{"formula": "TaN", "sg": "P63mc", "xc": "DFT (PBE)", "density of states within about 0.2 eV of the Fermi energy [states/eV per atom]": 0.214, "avg. Fermi velocity v_F [10⁵ m/s]": 3.087, "G_VRH [GPa]": 70.36, "Hill-averaged Young's modulus [GPa]": 192.9, "elastic stiffness constant C11 [GPa]": 316.9, "elastic stiffness constant C12 [GPa]": 169.8, "experiment": "TaN (hexagonal): Young's modulus 590 GPa"}
{"formula": "ReSSe", "sg": "P63mc", "case": "at 1 GPa", "xc": "DFT-LDA", "density of states within about 0.2 eV of the Fermi energy [states/eV per atom]": 0.709}
{"formula": "antiperovskite Sc3InC", "sg": "Pm-3m", "xc": "WC", "remark": "doubtful", "density of states within about 0.2 eV of the Fermi energy [states/eV per atom]": 0.158}
{"formula": "rock-salt TiC", "sg": "Fm-3m", "xc": "PW91", "density of states within about 0.2 eV of the Fermi energy [states/eV per atom]": 0.150, "avg. Fermi velocity v_F [10⁵ m/s]": 5.662}
{"formula": "Co2FeTl", "sg": "Fm-3m", "case": "on the lattice of Co2FeAl", "xc": "DFT-LDA", "remark": "doubtful", "density of states within about 0.2 eV of the Fermi energy [states/eV per atom]": 0.711, "DOS spin polarization near E_F [%]": -42.50}
{"formula": "NaTiS2", "sg": "R-3m", "xc": "r²SCAN+rVV10", "density of states within about 0.2 eV of the Fermi energy [states/eV per atom]": 0.597, "avg. Fermi velocity v_F [10⁵ m/s]": 3.244}
{"formula": "ReMoO6", "sg": "P4mm", "xc": "DFT (PBE)", "density of states within about 0.2 eV of the Fermi energy [states/eV per atom]": 0.170}
{"formula": "rock-salt YSb", "sg": "Fm-3m", "xc": "PW91", "density of states within about 0.2 eV of the Fermi energy [states/eV per atom]": 0.144}
{"formula": "MgCu2-type SrAl2", "sg": "Fd-3m", "xc": "DFT (PBEsol)", "density of states within about 0.2 eV of the Fermi energy [states/eV per atom]": 0.505, "G_VRH [GPa]": 39.81, "Hill-averaged Young's modulus [GPa]": 95.02, "elastic stiffness constant C11 [GPa]": 101.4, "elastic stiffness constant C12 [GPa]": 26.74, "elastic stiffness constant C44 [GPa]": 41.56}
{"formula": "AgIn2", "sg": "P6/mmm", "xc": "LAK", "remark": "doubtful", "density of states within about 0.2 eV of the Fermi energy [states/eV per atom]": 0.404}
{"formula": "Mo2ReS5Se", "sg": "P3m1", "xc": "PBE+D3(BJ)", "density of states within about 0.2 eV of the Fermi energy [states/eV per atom]": 0.361, "DOS spin polarization near E_F [%]": 23.52, "largest atomic spin magnetic moment [μB]": 0.434}
{"formula": "Fe3Co3Ga2C", "sg": "P4mm", "case": "-0.5% biaxial strain in the (001) plane", "xc": "DFT (PBEsol)", "density of states within about 0.2 eV of the Fermi energy [states/eV per atom]": 0.720, "DOS spin polarization near E_F [%]": -62.90, "largest atomic spin magnetic moment [μB]": 2.447}
{"formula": "InFeSeTe", "sg": "P3m1", "xc": "DFT-LDA", "density of states within about 0.2 eV of the Fermi energy [states/eV per atom]": 0.796, "DOS spin polarization near E_F [%]": -45.38, "largest atomic spin magnetic moment [μB]": 2.227}
{"formula": "HfCrFe2", "sg": "P4/mmm", "xc": "DFT (r2SCAN)", "density of states within about 0.2 eV of the Fermi energy [states/eV per atom]": 0.875, "avg. Fermi velocity v_F [10⁵ m/s]": 2.404}
{"formula": "TiNbSi4", "sg": "F222", "xc": "DFT (r2SCAN)", "density of states within about 0.2 eV of the Fermi energy [states/eV per atom]": 0.246}
{"formula": "NaAuH2O2", "sg": "Pm", "xc": "DFT (PBE)", "density of states within about 0.2 eV of the Fermi energy [states/eV per atom]": 0.112}
{"formula": "Ga4P", "sg": "P-43m", "xc": "rSCAN", "density of states within about 0.2 eV of the Fermi energy [states/eV per atom]": 0.342}
{"formula": "ordered Zr0.5Ti0.5Si", "sg": "Pmn21", "case": "+1.6% biaxial strain in the (010) plane", "xc": "DFT (PBE)", "density of states within about 0.2 eV of the Fermi energy [states/eV per atom]": 0.308, "strain-induced change in total energy [meV per atom]": 6.752, "mean in-plane stress (negative in compression) [GPa]": 4.134}
{"formula": "ordered In0.5Al0.5As0.5Sb0.5", "sg": "R3m", "xc": "DFT (PBE)", "remark": "doubtful", "density of states within about 0.2 eV of the Fermi energy [states/eV per atom]": 0.040}
{"formula": "Ag2InSn", "sg": "P4/mmm", "case": "+2% biaxial strain in the (001) plane", "xc": "DFT (PBEsol)", "density of states within about 0.2 eV of the Fermi energy [states/eV per atom]": 0.357, "avg. Fermi velocity v_F [10⁵ m/s]": 10.81, "mean in-plane stress (negative in compression) [GPa]": 1.292}
{"formula": "nickeline (NiAs)", "xc": "DFT (r2SCAN)", "density of states within about 0.2 eV of the Fermi energy [states/eV per atom]": 0.474, "avg. Fermi velocity v_F [10⁵ m/s]": 6.586}
{"formula": "Cu2H", "sg": "C2/m", "xc": "DFT (PBE)", "density of states within about 0.2 eV of the Fermi energy [states/eV per atom]": 0.168, "avg. Fermi velocity v_F [10⁵ m/s]": 9.084}
{"formula": "HfTaNb2Si4", "sg": "Pmmm", "xc": "RPBE", "density of states within about 0.2 eV of the Fermi energy [states/eV per atom]": 0.445}
{"formula": "Fe3Ni5Zn2", "sg": "P4/mmm", "case": "-1.5% biaxial strain in the (001) plane", "xc": "DFT (PBE)", "density of states within about 0.2 eV of the Fermi energy [states/eV per atom]": 0.596, "DOS spin polarization near E_F [%]": -35.34, "largest atomic spin magnetic moment [μB]": 2.657, "strain-induced change in total energy [meV per atom]": 3.582, "mean in-plane stress (negative in compression) [GPa]": -3.181}